r2SCAN+rVV10 gives CdPb3S4 in Pm-3m, no. 221 a formation energy of -0.6 eV/atom.